Calculated properties

transition-state theory on HSE06-D3(BJ)//r2SCAN+rVV10 with a CCSD(T) cluster correction gives the reaction N-H* + AlH3(NMe3) → N-AlH2(NMe3)* + H2 (first ligand exchange) on β-Si3N4(0001) slab with 6.0 NH2 and 6.0 NH surface sites per nm² (1.50 nm² cell) (remark: r2SCAN+rVV10 missed its lab check on barriers) a log10 of the first-order rate constant in s⁻¹ for barrier crossing from the adsorbed state at 100 °C of -2.4, a log10 of the first-order rate constant in s⁻¹ for barrier crossing from the adsorbed state at 200 °C of 0.8, a log10 of the first-order rate constant in s⁻¹ for barrier crossing from the adsorbed state at 300 °C of 2.9 and a log10 of the first-order rate constant in s⁻¹ for barrier crossing from the adsorbed state at 400 °C of 4.4.

DD-r2SCAN predicts that a boron–gold defect pair (B_Si–Au_Si) in Si (in its lowest form at each charge) has a minimum principal component of the elastic dipole tensor, charge state +1, Fermi level at the valence band maximum (positive for expansion) of -12.3 eV, an intermediate principal value of the elastic dipole tensor (positive = expansive) for charge state +1, Fermi level at the VBM of -12.3 eV and a P_max(q = +1, EF = E_VBM), largest eigenvalue of the elastic dipole tensor (positive = expansion) of -2.4 eV.